{"formula": "Ho-doped m-HfO₂ (P21/c), 18.8 cat% Ho, with 4.69% compensating O vacancies", "case": "fully relaxed, single Hf₂₆Ho₆O₆₁ SQS", "xc": "DFT (PBEsol)", "remark": "not checked against measurements; the polar phase is strongly distorted", "relative energy with respect to the ferroelectric Pca2_1 phase [meV per formula unit]": -16.9}
{"formula": "aqueous-phase scission of the zinc–sulfur bond in Zn(OH)(H₂O)₂-SH (a molecular model for ZnS) by HCl", "case": "3 additional explicit water molecules, 1 M preassociated etchant, incoming ligand binds to the metal first", "xc": "PBE0-D3(BJ)/SMD//B3LYP-D4", "remark": "this method missed its lab check; the change with temperature is unreliable; the metal has fewer neighbors than in many solids, so may react far more easily than its film; the metal may hold too few waters; ωB97M-V's barriers on metals are below measured ones", "decadic logarithm of the Eyring–Polanyi rate per bond in s⁻¹ at 80 °C with the pre-formed etchant complex at 1 mol dm⁻³": 3.2}
{"formula": "tetragonal P42/nmc ZrO₂ co-doped with Y on 6.25% of cation sites and H on 3.12% of anion sites", "case": "fully relaxed, single Zr₃₀Y₂O₆₂H₂ SQS", "xc": "DFT (PBEsol)", "remark": "not checked against measurements", "min(a_pc, b_pc, c_pc) [angstrom]": 5.080, "intermediate-length cell edge in the pseudocubic setting [angstrom]": 5.085, "longest pseudocubic axis [angstrom]": 5.174}
{"formula": "amorphous In-Ga oxide (In:Ga = 1:5)", "case": "Ga atom (neighbours O at 1.79, 1.83, 1.85 and 1.90 Å; nearest metal Ga at 2.89 Å; 3.77 Å from the defect) at an O vacancy holding one H (charge 0; as H on metal; the missing O was bonded to 1 In and 2 Ga; nearest metals Ga at 1.7 Å, In at 1.9 Å, Ga at 2.3 Å, Ga at 3.3 Å and In at 3.4 Å)", "xc": "LAK on r2SCAN geometries", "remark": "not checked against measurements; a learned potential made the glass; the isotropic part lacks core polarization; this form is never the stable one in HSE06", "isotropic hyperfine parameter for ⁶⁹Ga [MHz]": 74.6, "principal ⁶⁹Ga hyperfine coupling constant of smallest magnitude [MHz]": 70.9, "principal value of A(⁶⁹Ga) with the second-largest magnitude [MHz]": 71.8, "principal ⁶⁹Ga hyperfine coupling constant of largest magnitude [MHz]": 81.2}
{"formula": "4H-SiC", "case": "(S_C + Hᵢ) complex, C_k site, net magnetic moment 0 μB when the charge is +3 and 1 μB when it is +2", "xc": "DFT (r2SCAN)", "remark": "a lower electronic state was found; it has rearranged away from the named sites; one charge is never the lowest (negative U); the pair isn't bound at some charges; such values missed their lab check", "Franck–Condon relaxation energy in charge state +3 after a vertical transition from charge state +2 [eV]": 2.19}
{"formula": "reaction Cu(dmap)2(g) + 2 Al(C2H5)3(g) → Cu(s) + 2 Al(C2H5)2(dmap)(g) + 2 C2H4(g) + H2(g)", "case": "dmap: 1-dimethylamino-2-propoxide", "xc": "ωB97M(2) with measured sublimation enthalpies", "remark": "the same calculation in ωB97M-V missed its lab check", "reaction enthalpy at 298 K [eV]": -3.19}
{"formula": "Se-site-doped ZnSe (F-43m) with 3.4×10²⁰ Cl atoms per cm³ (1.56% of that sublattice)", "case": "neutral dopants in a periodic supercell, undoped r2SCAN lattice parameters, without SOC", "xc": "LAK on r2SCAN geometries", "remark": "not checked against measurements", "rigid-band E_F − E_CBM of the pure host at equal electron concentration [eV]": 0.802, "density of states at the Fermi energy for a rigid-band model of the pristine host with equal electron density [per eV per cm³]": 9.2e+20}
{"formula": "orthorhombic (Pca2_1) ZrO₂(001) ferroelectric capacitor with W(110) electrodes at zero bias", "case": "single-domain, abrupt, 8 cation planes, bcc W strained to the film, polarization zero at cubic fluorite, top interface: 1/2 O out and 1/2 F in per outermost cation, polarization pointing at the top interface", "xc": "RPBE on r2SCAN+rVV10 geometries", "remark": "the same calculation in HSE06 missed its lab check", "Schottky barrier for electrons Φ_Bn (P away from the contact) [eV]": 1.37, "electron injection barrier at the electrode to which the polarization points [eV]": 1.35, "hole Schottky barrier height with polarization pointing away from the interface [eV]": 2.58, "hole barrier height for polarization directed toward the interface [eV]": 2.60}
{"formula": "CH₃Br* on Al-terminated D0₂₃ (tI16) ZrAl₃(110)", "xc": "r2SCAN+rVV10//rev-vdW-DF2", "remark": "the same calculation in rev-vdW-DF2 missed its lab check on binding energies", "harmonic Gibbs free energy of adsorption at 10 Pa and 200 °C [eV]": 0.62, "harmonic Gibbs free energy of adsorption at 10 Pa and 300 °C [eV]": 0.83, "harmonic Gibbs free energy of adsorption at 10 Pa and 400 °C [eV]": 1.03}
{"formula": "clean Si(001)-2×1", "case": "band of the bend of SiH bonded to three Si (2 modes per cell) at the reacting site after the step SiH4(g) → SiH3* + H* (at neighbouring atoms of two dimers in one row (bare Si and bare Ge)), 2.4 nm² cell", "xc": "DFT (PBEsol)", "remark": "not checked against measurements; the product may have lower forms", "integrated IR absorption intensity per cell, polarised along the surface normal [km/mol]": 0.0}
{"formula": "an O vacancy holding one H in amorphous In-Ge oxide (In:Ge = 5:1)", "case": "mean over sites", "xc": "HSE06 (relaxed in HSE06)", "remark": "a learned potential made the glass; not checked against measurements", "reaction energy (eV/H) for vacancy filling from gaseous H₂, empty q = 0, filled q = +1, Fermi level pinned at the CBM, negative = favorable [eV]": -0.43, "reaction energy (eV/H) for vacancy filling from gaseous H₂, empty q = +2, filled q = +1, Fermi level pinned at the CBM, negative = favorable [eV]": -0.15}
{"formula": "MoC", "sg": "P-6m2", "case": "Fe interstitial migration", "xc": "DFT (r2SCAN)", "remark": "not checked against measurements", "migration barrier within the (001) plane [eV]": 1.61, "upper bound on the barrier to 3D long-range migration, E_m [eV]": 3.48, "highest saddle-point energy along the Fe diffusion path relative to bulk Fe [eV]": 7.54}